First-principles data

| Formula | System | Theory | Remark | Result |
|---|---|---|---|---|
| Si(100)-(2×1), with one F on each dimer atom | etch step F2(g) → F (on a further Si) + F (on the site's neighbour Si and the site's own Si), with the surface's Si-Si (the named bond) parted (the first reaction of F2 near the Si-Si back bond of (*Si)2(*SiF)SiF; biaxially strained by -2%), 1.14 nm² cell | transition-state theory on rev-vdW-DF2//r2SCAN+rVV10 | r2SCAN+rVV10 missed its lab check on barriers; another bond may react more easily | log10 of the rate of crossing the barrier in s⁻¹ (from the gas at 1 Torr, per free site, 600 °C) 4.6 |
| Ge(110), with one H on each top Ge atom | etch step (*Ge)(*GeH)2Ge(CH3) + HF(g) → (*Ge)(*GeH)GeF(CH3) + *GeH2 (HF breaking the Ge-Ge chain bond), 1.36 nm² cell | transition-state theory on HSE06-D3(BJ)//r2SCAN+rVV10 | r2SCAN+rVV10 missed its lab check on barriers | log10 of the rate of crossing the barrier in s⁻¹ (from the gas at 1 Torr, per free site, 25 °C) -32.8; log10 of the rate of crossing the barrier in s⁻¹ (from the gas at 1 Torr, per free site, 250 °C) -17.4; log10 of the rate of crossing the barrier in s⁻¹ (from the gas at 1 Torr, per free site, 600 °C) -9.1; log10 of the rate constant of crossing the barrier in s⁻¹ (from the adsorbed state, 25 °C) -26.2 |
| hydroxylated anatase TiO2(001), with 4.7 terminal OH per nm² | etch step *Ti + *OH + HCl(g) → *Ti-Cl + H2O(g) (HCl turning OH into H2O), 1.28 nm² cell | transition-state theory on HSE06-D3(BJ)//r2SCAN+rVV10 | not checked against measurements; the products lie above the transition state | log10 of the rate of crossing the barrier in s⁻¹ (from the gas at 1 Torr, per free site, 25 °C) 0.9; log10 of the rate of crossing the barrier in s⁻¹ (from the gas at 1 Torr, per free site, 250 °C) 1.2; log10 of the rate of crossing the barrier in s⁻¹ (from the gas at 1 Torr, per free site, 600 °C) 1.4; log10 of the rate constant of crossing the barrier in s⁻¹ (from the adsorbed state, 25 °C) 2.4; log10 of the rate constant of crossing the barrier in s⁻¹ (from the adsorbed state, 250 °C) 6.4; log10 of the rate constant of crossing the barrier in s⁻¹ (from the adsorbed state, 600 °C) 8.5 |
| bare monoclinic HfO2(-111) | reaction H2 → H* + H* (dissociative adsorption), 1.31 nm² surface cell | transition-state theory on r2SCAN+rVV10 | this method missed its lab check on barriers | log10 of the rate of crossing the barrier in s⁻¹ (from the gas at 1 Torr, per free site, 100 °C) -3.6; log10 of the rate of crossing the barrier in s⁻¹ (from the gas at 1 Torr, per free site, 200 °C) -2.1; log10 of the rate of crossing the barrier in s⁻¹ (from the gas at 1 Torr, per free site, 300 °C) -1.2; log10 of the rate of crossing the barrier in s⁻¹ (from the gas at 1 Torr, per free site, 400 °C) -0.5; log10 of the rate constant of crossing the barrier in s⁻¹ (from the adsorbed state, 100 °C) 2.5 |